Computed values

aminated m-HfO₂(001) with 3.8 bridging NH₂/nm² and 3.8 bridging OH/nm², O atom (bonded to O, and to Hf of the surface; accepting an H bond from N) of intact adsorbed O3, 0.95 nm⁻² coverage by r2SCAN+rVV10 (remark: the surface is metastable, as it has a lower form; at best metastable, as a reacted form is lower; a bond of the surface opens) -> interatomic distance between bonded O atoms 1.41 Å, interatomic distance of the O-Hf bond (adsorbate to substrate) 2.12 Å, H-to-acceptor distance in the hydrogen bond received from nitrogen 2.24 Å, z − z(top heavy atom of the adsorbate-free surface) 0.6 Å
interstitial H in amorphous In-Sn-Zn oxide (In:Sn:Zn = 3:1:2), Fermi level at the conduction band minimum, against ½H2 by HISS (remark: a learned potential made the glass; not checked against measurements; some of its traps are shallow in r2SCAN, and may ionise in a larger cell) -> σ(E_f) over sites, q = -1 0.28 eV
gaseous Ru(SiClF2)Cl3 by PW6B95-D3(BJ)//ωB97X-D3(BJ) -> relative energy of the triplet state (singlet taken as zero) 4.0 kJ mol⁻¹
hafnium orthosilicate (HfSiO₄) [I4₁/amd], F_O–N_O pair, charge +1, spin 1/2, about Cs symmetry, nucleus: Si with 3 O at 1.62 to 1.63 Å and 1 N at 1.74 Å, 1.74 Å from the atom with the most spin by HSE06 (remark: the isotropic part lacks core polarization) -> A_iso(²⁹Si) 34.0 MHz, b(²⁹Si) (A∥ = a + 2b) 1.02 MHz
surface reaction AlCl₃* → AlCl₂* + Cl* over NiAl(110) (Al/Ni termination) at an acac coverage of 2.4 per nm², 1.64 nm² cell, acac: acetylacetonate by optB88-vdW//rev-vdW-DF2 (remark: the same calculation in rev-vdW-DF2 missed its lab check on clean surfaces' barriers; the saddle has no imaginary mode on a rigid slab) -> intrinsic activation energy of the surface step, from the adsorbed reactant 0.25 eV, apparent activation barrier, referenced to the gas-phase reactant -1.64 eV
In-Ga-Zn oxide (amorphous, 3:1:1 metal atomic ratio), Ga atom (bonded to 4 O; 3.60 Å from the defect) at an O vacancy (charge 0; the missing O was bonded to 2 In and 1 Ga; nearest metals In at 1.6 Å, Ga at 1.7 Å, In at 2.2 Å, In at 3.1 Å and Zn at 3.5 Å) by r²SCAN (remark: such values missed their lab check; a learned potential made the glass) -> ⁷¹Ga quadrupole coupling C_Q (eQV_zz/h) 16.8 MHz, asymmetry parameter of the nuclear quadrupole interaction 0.63
Mo vacancy near the amorphous HfO₂/monolayer MoS₂ interface, 3.1 Å into the monolayer MoS2 from interface 2, at a site bonded to 6 S, Fermi level at the VBM of monolayer MoS2, against bcc Mo by HISS (remark: one site in one model; the carrier is trapped on other atoms nearby; not converged with the cell's size; a hybrid's energy for a metal is a doubtful reference; not checked against measurements) -> formation energy of the defect with charge q = +1 6.51 eV, formation energy of the defect with charge q = -2 10.33 eV, formation energy of the defect with charge q = -3 12.51 eV
the reaction RuO4* → RuO3* + O* on Ru(0001) precovered with 5.9 CH3 per nm², 1.02 nm² cell by rev-vdW-DF2 (remark: this method missed its lab check on clean surfaces' barriers; the clean surface's value is doubtful) -> transition-state destabilisation relative to the clean surface, both energies referenced to the gas (positive = less stable) 0.88 eV
La-doped polar orthorhombic ZrO₂ (Pca2₁) with La on 6.25% of cation sites and charge-compensating vacancies on 1.56% of O sites, film orientation (001), biaxial strain +1%, one Zr₃₀La₂O₆₃ SQS, switching path: uniform, via Pbcm, oxygen through the cation planes by PBEsol (remark: the same calculation in r2SCAN+rVV10 missed its lab check; real films switch at far lower fields) -> intrinsic coercive field for forward switching, from the steepest slope of the energy path 14.5 MV/cm, Ec,int from the path's maximum slope, backward direction 14.3 MV/cm
AlTiN₂ [I4₁/amd], vacancy-mediated Pd diffusion, alloy with ordered site occupancy, diffusing atom at a N lattice site, forming a pair with a missing N atom by r²SCAN (remark: not checked against measurements; activation energies built on it missed their lab check) -> migration barrier within the (001) plane 3.81 eV, upper bound on the 3D migration barrier 4.05 eV, highest saddle-point energy for solute jumps, relative to the most stable solute–vacancy pair 1.50 eV
θ-aluminium oxide [C2/m], Hf_Al center, Al site with 6 O ligands, mean bond length 1.93 Å, net spin moment 1 μB when the charge is 0 and 0 μB when it is -1 by DD-r2SCAN -> mass-weighted structural difference ΔQ = (Σ mi ΔR_i²)^½ between charge states 0 and -1 2.84 amu^½ Å, largest shift in atomic position between the relaxed 0 and -1 charge states 0.29 Å
C_O with added H near the a-Al₂O₃/a-In₃GaZn₂O₈ interface, 0.3 Å from interface 1 on the amorphous Al₂O₃ side by r²SCAN (remark: one site in one model; includes a wider rearrangement of the stack; its depth differs with its charge; not checked against measurements) -> detachment energy of hydrogen as a free atom, with the charge state staying at +3 4.50 eV, detachment energy of hydrogen as a free atom, with the charge state staying at +1 3.69 eV
beta-gallia [C2/m], Be_Ga–Si_Ga pair, charge +1, spin 1/2, on the Ga site with 4 O at a mean 1.84 Å and the Ga site with 4 O at a mean 1.84 Å, about Cs symmetry, nucleus: Ga with 4 O at 1.83 to 1.87 Å, 3.37 Å from the atom with the most spin, mean of 2 alike by PBEsol on HSE06 geometries -> e²qQ/h for ⁶⁹Ga 21.7 MHz, local spin population from Voronoi analysis -0.001 electrons
HZO (HfZrO₄) [P-1], Fe_Hf center, atomically ordered alloy by DD-RSH-CAM (remark: this method missed its lab check on levels) -> photoluminescence linewidth at 300 K for recombination of a valence-band hole with the defect in charge state -2 0.70 eV
bare InP(110), O atom (bonded to H and O, and to In of the surface) of intact adsorbed H2O2, coverage 0.68 per nm² by r2SCAN on r2SCAN+rVV10 geometries (remark: at best metastable, as a reacted form is lower) -> Bader effective charge of oxygen in the ground state -0.70 e
In-Ga-O in the amorphous phase (In:Ga at. ratio 1:2), O atom (neighbours Ga at 1.81 Å (which has 4 O), Ga at 1.85 Å (4 O), In at 2.15 Å (6 O); 3.62 Å from the defect) at an O vacancy with one H 2.7 Å away (charge -1; as H on metal; the missing O was bonded to 1 In and 2 Ga; the metals nearest to the vacant site are Ga at 0.8 Å, In at 2.3 Å, Ga at 2.8 Å, Ga at 3.2 Å and Ga at 3.5 Å) by r2SCAN ΔSCF (remark: not checked against measurements; a learned potential made the glass; metals trap two of the electrons, and in HSE06 such forms are almost never as stable as charge +1; without the cell's charged background, about 0.2 eV higher per unit of positive charge) -> O 1s chemical shift in binding energy, referenced to the average of all O sites in the defect-free film -0.29 eV